1. Ge dangling bond (backed by two Si and one Ge) with P in place of the Ge near the interface of SiO2 on relaxed Si0.25Ge0.75(001), distance from interface 1 into the Si0.25Ge0.75: 1.4 Å: DFT-HSE06 (remark: one site in one model) net spin magnetic moment in charge state 0 0.00 μB, shortest bond length of the P atom, to Si, charge state 0 2.271 Å, IAO partial charge on P (charge state 0) -0.23 e
2. an N dangling bond (backed by three Ga) with added F near the interface of SiO2 on the polar faces of GaN, 1.1 Å into the GaN from interface 2, the N face, (000-1), of GaN against SiO2: DFT-HSE06 (remark: one site in one model; the passivant doesn't stay bonded at the defect; the defect moves or rebonds away from this site) net spin magnetic moment in charge state -1 1 μB, shortest bond length of the F atom, to Ga, charge state -1 1.897 Å, IAO partial charge on F (charge state -1) -0.51 e, largest Hirshfeld atomic magnetic moment, on N, in charge state -1 0.73 μB
3. an N dangling bond (backed by two Si) with S in place of the N near the interface of Si2N2O on Si(001), 3.2 Å into the amorphous Si2N2O from interface 2: DFT-HSE06 (remark: one site in one model) net spin magnetic moment in charge state 0 0.00 μB, shortest bond length of the S atom, to Si, charge state 0 2.091 Å, IAO partial charge on S (charge state 0) -0.43 e
4. In on Hf's site near the interface of amorphous HfO2 on amorphous In3GaZn2O8, 2.1 Å into the amorphous HfO2 from interface 1, at a site bonded to 8 O: DFT-HSE06 (remark: one site in one model) net spin magnetic moment in charge state -1 0.00 μB, shortest bond length of the In atom, to O, charge state -1 2.048 Å, IAO partial charge on In (charge state -1) 1.11 e
5. N-for-O substitution with extra H near the interface of a-SiO2 capping a-InGaZnO4 (model 2), at a depth of 3.5 Å in amorphous InGaZnO4 from interface 2: DFT-HSE06 (remark: one site in one model; the passivant doesn't stay bonded at the defect; its depth differs with its charge) net spin magnetic moment in charge state +4 2 μB, largest Hirshfeld atomic magnetic moment, on N, in charge state +4 0.92 μB
6. an As dangling bond (backed by two Ga) with added SH near the interface of Al2O3 on As-terminated GaAs(001), 0.7 Å into the GaAs from interface 1, the upper As-terminated (001) face of GaAs against Al2O3: DFT-HSE06 (remark: one site in one model) net spin magnetic moment in charge state +1 1 μB, largest Hirshfeld atomic magnetic moment, on As, in charge state +1 0.34 μB
7. substitutional molybdenum on the tungsten sublattice of a suspended 2H-WS2 monolayer at 2% compressive biaxial strain: DFT-HSE06 (remark: such sites, shapes and spins missed their lab check) net spin polarization N_↑ − N_↓ in the 0 charge state 0.0 μB, d_NN(Mo–S), q = 0 2.38 Å, Mo Bader charge, charge state 0 1.25 e, net spin polarization N_↑ − N_↓ in the -1 charge state 1 μB, d_NN(Mo–S), q = -1 2.37 Å, Mo Bader charge, charge state -1 1.23 e
8. an extra W atom in amorphous Si2N2O, charge 0, mean over cells' lowest sites: DFT-r2SCAN (remark: a learned potential made the glass; the guest binds to a flaw of the glass in some cells) total magnetic moment 2 μB
9. one P atom on free-standing monolayer H-phase MoS2 with a single S → O substitution in the upper S layer, landing site when arriving from above: RPBE-D3(0) on r2SCAN+rVV10 geometries (remark: bonds of the sheet break open) total spin magnetic moment 1 μB
10. one O atom on free-standing monolayer h-BN with a four-atom hole (one N and its three neighbours) whose 6 rim atoms are replaced by O, transition-state structure for through-plane transport: rev-vdW-DF2 on r2SCAN+rVV10 geometries (remark: the top is that of leaving the landing site, not of the opening itself; changing places with one of the sheet's atoms may be far easier) total spin magnetic moment 2 μB
11. one H atom on free-standing graphene with a Stone-Wales defect, where it lands: RPBE-D3(0) on r2SCAN+rVV10 geometries (remark: the spin state depends on the k-mesh) total spin magnetic moment 0.00 μB
12. O-vacancy center plus extra H in the near-interface region of the Si4O5N2/Si(001) structure, at a depth of 4.7 Å in amorphous Si4O5N2 from interface 1: DFT-HSE06 (remark: one site in one model) net spin magnetic moment in charge state +1 0.00 μB, shortest bond length of the H atom, to Si, charge state +1 1.468 Å, IAO partial charge on H (charge state +1) -0.19 e